Nb1 O3 Pb1 (Pm-3m) by SCAN => electronic density of states near the Fermi level (within about 0.2 eV) 0.394 states/eV per atom
Ag7 Pd1 (Pmm2) by r2SCAN => electronic density of states near the Fermi level (within about 0.2 eV) 0.267 states/eV per atom
C2 Nb1 Ta1 (P-6m2), +4.5% shear strain between [11-20] and [1-100] by WC => electronic density of states near the Fermi level (within about 0.2 eV) 0.803 states/eV per atom, mean Fermi speed 3.440 10⁵ m/s
Ca1 Zn2 (P6/mmm), at 3 GPa by r2SCAN => electronic density of states near the Fermi level (within about 0.2 eV) 0.609 states/eV per atom, mean Fermi speed 6.123 10⁵ m/s
N1 Zr1 (P63/mmc), -0.5% biaxial strain in the (0001) plane by WC => electronic density of states near the Fermi level (within about 0.2 eV) 0.279 states/eV per atom
TiN (Fm-3m), on the lattice of ZrN by PBEsol => electronic density of states near the Fermi level (within about 0.2 eV) 0.578 states/eV per atom, mean Fermi speed 5.530 10⁵ m/s, G_H 87.05 GPa, E_VRH 196.3 GPa, elastic constant C11 153.3 GPa, elastic constant C12 55.20 GPa; vs lab value: unstrained TiN (NaCl type, Fm-3m): Young's modulus = 390 GPa; unstrained TiN (cubic, Fm-3m): shear modulus = 192 GPa
PdCo3GeSi3 (R3), -1% biaxial strain in the (0001) plane by PBEsol => electronic density of states near the Fermi level (within about 0.2 eV) 0.443 states/eV per atom
Pb3Si5 (Pmm2), +1% uniaxial strain along [100] by r2SCAN+SOC => electronic density of states near the Fermi level (within about 0.2 eV) 0.208 states/eV per atom